When PdIn2 (space group Fddd) is calculated with r²SCAN, the unscreened intraband plasma energy is 5.31 eV, the lowest bare plasma energy over all polarisations is 4.88 eV, the energy of the lowest plasmon mode is 12.29 eV, the localized surface plasmon resonance quality factor −ε_1/ε_2 at 633 nm is 0.59, the percentage of solar radiation absorbed by an opaque slab is 29 % and the T_lum (film thickness 10 nm) is 22 %. When Ba4 O1 S3 (space group Pmm2) is calculated with r2SCAN+rVV10, the formation enthalpy is -2.46 eV/atom. We ran r²SCAN on Ga4 La2 Mn1 Pt3 (space group P-4m2) and found that its total DOS at the Fermi energy calculated with SOC is 0.59 per eV per atom. We ran r²SCAN on Zn3(HPO4)(SeO3)2·H2O (space group P-1) and found that its electron mass 10° off the [1−10] direction is 1.7 m_e, its m_e* (16° from c*) is 4.0 m_e and its electron mass 16° off the [110] direction is 6.3 m_e. We ran r²SCAN on B4 In1 O7 (space group Pmn2₁) and found that its bulk modulus divided by modulus of rigidity is 1.22, its longitudinal elastic wave velocity (v_l) is 8.24 km/s, its transverse elastic wave velocity v_t is 5.16 km/s, its mean sound velocity v_m is 5.68 km/s, its Debye temp. is 832 K and its minimum lattice thermal conductivity κ_min is 2.5 W m⁻¹ K⁻¹. When Ga6 Pd7 Sc4 (space group Im-3m) is calculated with r²SCAN, the ⟨q_Bader⟩(Sc) is 1.65 e, the ⟨q_Bader⟩(Pd) is -0.96 e and the ⟨q_Bader⟩(Ga) is 0.02 e. When C3 Sn1 Ti4 (space group P6₃/mmc) is calculated with r²SCAN, the centre of gravity of the occupied C 2p states with respect to the Fermi energy is -3.48 eV. We ran r2SCAN+U+rVV10 on Cs3W2Cl9 (space group P63/mmc) and found that its G is 9.3 GPa, its Young's modulus is 23.4 GPa, its negative ratio of transverse to axial strain is 0.26, its theoretical density is 4.44 g/cm^3, its K is 16.2 GPa and its universal elastic anisotropy index is 0.15. When Al1 Co2 F8 Na1 (space group P2/m) is calculated with r2SCAN+U, the ⟨q_Bader⟩(Na) is 0.90 e, the ⟨q_Bader⟩(Co) is 1.57 e, the ⟨q_Bader⟩(Al) is 2.64 e and the ⟨q_Bader⟩(F) is -0.83 e. We ran r²SCAN on Ge1 La1 Sc1 (space group I4/mmm) and found that its average QTAIM atomic volume of La is 27.0 Å^3, its average QTAIM atomic volume of Sc is 16.4 Å^3 and its average QTAIM atomic volume of Ge is 34.8 Å^3. When O6 Pt1 Sr2 Zr1 (space group Fm-3m) is calculated with HSE, the calculated direct band gap is 3.58 eV, the calculated band gap with SOC is 3.46 eV and the calculated direct band gap with SOC is 3.49 eV. We ran r2SCAN+rVV10 on Cs3Sc2ThTe6 (space group C2/m) and found that its formation enthalpy is -1.45 eV/atom.